Calculated properties

## amorphous Al₂O₃ with an areal fluorine density of 7.2 atoms/nm², etch step HF(g) → F (on 1 Al) + H (on 1 O) (HF splitting its H-F bond, starting over Al and O), 1.11 nm² cell
r²SCAN+rVV10 results
remark: one patch of a glass that a learned potential made; the surface is metastable, as it has a lower form; charges from the smooth valence density
QTAIM charge of the reacting Al atom in the transition state: 2.50 e
QTAIM charge of the reacting O atom in the transition state: -1.66 e
QTAIM charge of the reacting F atom in the transition state: -0.79 e
QTAIM charge of the reacting H atom in the transition state: 0.71 e